Computed values

According to AM05, diplatinum silicide in #157 has an average DOS within approximately ±0.4 eV of the Fermi level of 0.195 states/eV per atom.

According to r2SCAN meta-GGA, a neutral Zn vacancy in Cs2K2ZnSb2 in R-3m (28-atom cell, from the pure elements) has a formation energy of 1.25 eV.